r2SCAN+rVV10 gives H2Se on clean NiAl(110) (coverage 1.08 per nm², reacted: split into Se (on Al and Ni) and 2 × H (on Ni), 2 Se-H bonds opened) (remark: this method missed its lab check; other products may be lower) an adsorption energy with surface reaction, referenced to the gas-phase molecule (exothermic negative) of -3.18 eV.